{"compound": "SiO₂(101) (α-cristobalite, 4.9 single silanols/nm²)", "system": "band of the antisymmetric Si-O stretch of O bonded to La and two Si (one mode per cell) at the reacting site after the step La-O-H* + Hf(NMe2)4 → La-O-Hf(NMe2)3* + HNMe2 (earlier: LaCp3 binds at O-H and loses Cp as CpH, then H2O replaces the grafted group's Cp with OH, releasing CpH (twice)), lateral cell size 1.6 nm²", "method": "DFT-PBEsol", "remark": "not checked against measurements; another conformer than in r2SCAN+rVV10; other bonds also changed, which the equation doesn't show; the product may have lower forms; rough, from few k-points", "absolute IR intensity A per cell (E ∥ surface, both directions summed) [km/mol]": 300}